DFT results

Q: What does r²SCAN give for CuGaGe(110) surface (F$\bar{4}$3m, cubic) (slab thickness = 6.1 Å)?
A: The E$_{vac}$ − E$_F$ is 4.70 eV.

Q: What does HSE give for NbRhPtCu(100) surface (I$\bar{4}$m2, tetragonal) (slab thickness = 3.9 Å)?
A: The E$_{vac}$ − E$_F$ is 4.99 eV.

Task: estimate the HSE result for the (001) surface of Sc3GeS2 (Immm) (22.3 Å film).
Answer: E$_{vac}$ − E$_F$ 2.49 eV

Task: estimate the HSE result for the $\mathrm{Al_{V}}$ defect in indium vanadate-V (sublattice concentration 1/4).
Answer: theoretical energy gap between occupied and unoccupied states 1.739 eV, net μ$_{spin}$ per cell 2 Bohr magnetons and largest local magnetic moment (spin contribution) 0.818 Bohr magnetons

Q: What does HLE17 give for MgCd$_3$TeSe$_3$ (R3m, rhombohedral)?
A: The hole conductivity effective mass (directional harmonic mean) is 0.428 m_0.

Q: What does r²SCAN give for Ba$_4$As (R$\bar{3}$m, rhombohedral)?
A: The density of states N(E) averaged over approximately E$_F$ ± 0.4 eV is 1.030 states/eV per atom.

Q: What does r²SCAN give for Al$_4$N$_2$PAs(11$\bar{2}$0) surface (P3m1, trigonal) (slab thickness = 7.0 Å)?
A: The CBM depth below vacuum is 3.41 eV.

Task: estimate the GGA-PBEsol result for the $\mathrm{As_{N}}$ defect (next to 3 B) in AlB$_4$N$_5$ (Imm2, orthorhombic) (sublattice concentration 1/25) (remark: doubtful: the cell isn't fully relaxed).
Answer: theoretical widest DOS gap near the Fermi level E$_F$ 2.549 eV and theoretical energy gap between occupied and unoccupied states 2.549 eV

Task: estimate the HSE result for Zr$_6$Ru$_5$Pd(001) surface (Immm, orthorhombic) (slab thickness = 6.9 Å).
Answer: E$_{vac}$ − E$_F$ 4.26 eV

Task: estimate the TM result for YAuAgIn (F$\bar{4}$3m, cubic).
Answer: density of states N(E) averaged over approximately E$_F$ ± 0.2 eV 0.366 states/eV per atom and mean carrier speed at the Fermi energy 7.304 10⁵ m/s

Q: What does GGA-PBEsol give for the $\mathrm{N_{i}}^{0}$ defect in La$_5$Sn$_3$Cl (P6$_3$/mcm, hexagonal) (36-atom cell, chemical potentials of the pure elements)?
A: The formation enthalpy is -1.18 eV.

Q: What does GGA-PBEsol give for AuGaSe$_2$(101) surface (I$\bar{4}$2m, tetragonal) (slab thickness = 10.3 Å)?
A: The γ$_{surf}$ is 0.30 J/m2.

Q: What does r²SCAN give for the $\mathrm{As_{Cl}}^{0}$ defect in Sr$_2$AsCl (R$\bar{3}$m, rhombohedral) (supercell size: 28 atoms)?
A: The average outward breathing displacement of the defect's nearest neighbours is -0.081 Å and the largest host-atom relaxation distance is 0.091 Å.

Task: estimate the MACE-MPA-0 (machine-learned potential) result for SrCaCo$_4$Ga$_3$B (C2, monoclinic).
Answer: polycrystalline shear modulus in the Voigt-Reuss-Hill approximation 26.19 GPa, Young's modulus (Voigt–Reuss–Hill average) 70.39 GPa, frequency of the highest optical mode at Γ in the computed cell 553.0 1/cm, ν$_H$ 0.344, polycrystalline longitudinal elastic wave velocity v$_l$ 4.381 km s⁻¹ and aggregate shear-wave velocity V$_S$ 2.137 km s⁻¹

Task: estimate the BEEF-vdW result for a neutral native vanadium interstitial in V$_2$WMoS$_8$ (P3m1, trigonal) (36-atom cell, chemical potentials of the pure elements) (remark: doubtful: it includes the strain energy of another functional's geometry).
Answer: formation enthalpy -0.51 eV

Task: estimate the r2SCAN+SOC result for Ca$_2$PdZn$_4$Si$_3$ (P$\bar{4}$m2, tetragonal).
Answer: density of states N(E) averaged over approximately E$_F$ ± 0.4 eV 0.300 states/eV per atom

Task: estimate the PET-MAD-S 1.6 (machine-learned potential) result for SrAgBiSe$_3$(010) surface (P2$_1$/m, monoclinic) (slab thickness = 4.2 Å).
Answer: γ$_{surf}$ 0.41 J/m2

Task: estimate the HSE result for a neutral Cr-on-Sn antisite in ZnCr2SnO6 (R3) (40-atom cell).
Answer: theoretical widest DOS gap near the Fermi level E$_F$ 2.012 eV, theoretical energy gap between occupied and unoccupied states 2.012 eV, net μ$_{spin}$ per cell 26 Bohr magnetons and largest local magnetic moment (spin contribution) 2.643 Bohr magnetons

Q: What does r2SCAN+rVV10 give for VMo2O8 (P-3m1)?
A: The cell volume per atom is 14.4 Å^3/atom.

Task: estimate the DFT-LDA result for the $\mathrm{Se_{O}}$ defect in 2H delafossite silver aluminate (sublattice concentration 1/16).
Answer: theoretical widest DOS gap near the Fermi level E$_F$ 1.162 eV and theoretical energy gap between occupied and unoccupied states 1.162 eV
When undoped AgAlO2 (orthorhombic β, Pna21) is measured, the band gap is 2.95 eV.

Q: What does optB88-vdW give for HfZrMoZn (F$\bar{4}$3m, cubic)?
A: The density of states N(E) averaged over approximately E$_F$ ± 0.2 eV is 0.873 states/eV per atom and the mean carrier speed at the Fermi energy is 3.847 10⁵ m/s.

Q: What does DFT-LDA give for cobalt digermanide(101) surface (I4/mcm, tetragonal) (slab thickness = 3.8 Å)?
A: The theoretical E$_{gap}$ is 0.00 eV.
Experiment gives bulk CoGe2 (phase not stated) a band gap of 0 eV (metallic, no gap).

Task: estimate the DFT-LDA result for Ti$_4$MoBi(010) surface (C2/m, monoclinic) (slab thickness = 6.8 Å) (remark: doubtful: it includes the strain energy of another functional's geometry).
Answer: γ$_{surf}$ 2.07 J/m2

Q: What does HSE give for the $\mathrm{Ge_{Si}}$ defect (next to 4 Hf, 4 Nb and 1 Zr) in HfZrNb$_2$Si$_2$ (I4mm, tetragonal) (sublattice concentration 1/10)?
A: The density of states N(E) averaged over approximately E$_F$ ± 0.4 eV is 0.396 states/eV per atom.